First-principles data

revPBE predicts that the (11$\bar{2}$0) face of AuYS$_2$ (space group P3m1) (6.6 Å film) (remark: doubtful: it includes the strain energy of another functional's geometry) has a surface energy of 0.3 J/m². GGA-PBEsol gives the (0 1 0) face of PtNiSi$_2$ (space group Pmn2$_1$) (10.8 Å film) (remark: doubtful: it includes the strain energy of another functional's geometry) a surface energy of 2.0 J/m². DFT-LDA predicts that the (0 1 0) face of In$_3$Ga$_3$Sb$_2$As$_4$ (space group Cm) (6.4 Å film) (remark: doubtful: it includes the strain energy of another functional's geometry) has a surface energy of 0.7 J/m². revPBE gives the (0 1 0) face of YSc$_2$N$_3$ (space group Immm) (9.4 Å film) (remark: doubtful: it includes the strain energy of another functional's geometry) a surface energy of 1.0 J/m². GGA-PBEsol predicts that the (0 1 0) face of Ir$_3$Pt (space group Pmmn) (7.7 Å film) has a surface energy of 3.0 J/m². GGA-PBEsol predicts that the (1 0 0) face of ordered W$_{0.5}$Mo$_{1.5}$N (space group Imm2) (8.4 Å film) (remark: doubtful: it includes the strain energy of another functional's geometry) has a surface energy of 2.4 J/m². PET-OMat-S (machine-learned potential) gives the (1 0 0) face of IrSbS (space group Pmn2$_1$) (11.5 Å film) a surface energy of 1.2 J/m². GGA-PBE predicts that the (0 1 0) face of ordered Zr$_{0.5}$Ti$_{0.5}$Si$_2$ (space group Amm2) (3.6 Å film) (remark: doubtful: it includes the strain energy of another functional's geometry) has a surface energy of 2.0 J/m². GGA-PBE gives the (1 0 0) face of HfWO$_4$ (space group I$\bar{4}$m2) (6.0 Å film) a surface energy of 1.0 J/m². PET-OMat-S (machine-learned potential) predicts that the (0 0 1) face of RuPd$_2$NiGe$_2$ (space group P$\bar{4}$m2) (13.0 Å film) has a surface energy of 1.1 J/m². CHGNet 0.3.0 (machine-learned potential) gives the (11$\bar{2}$0) face of ordered Cd$_{0.5}$Zn$_{0.5}$O (space group R3m) (3.4 Å film) a surface energy of 0.5 J/m². MACE-MPA-0 (machine-learned potential) gives the (1 0 1) face of RuNiSi$_4$ (space group P4/mmm) (9.5 Å film) a surface energy of 1.2 J/m². GGA-PBEsol gives the (100) surface of InScO3 (space group C2/m) (17.2 Å film) a surface energy of 1.0 J/m². GGA-PBEsol gives the (11$\bar{2}$0) face of hexagonal nickel antimonide (3.9 Å film) a surface energy of 0.9 J/m². r²SCAN predicts that the (0 1 0) face of In$_2$AlP$_2$Sb (space group Imm2) (10.6 Å film) (remark: doubtful: it includes the strain energy of another functional's geometry) has a surface energy of 0.7 J/m². MACE-MPA-0 (machine-learned potential) gives the (0 0 1) face of ordered K$_{0.8}$Na$_{0.2}$Cl (space group I4/m) (9.2 Å film) a surface energy of 0.1 J/m².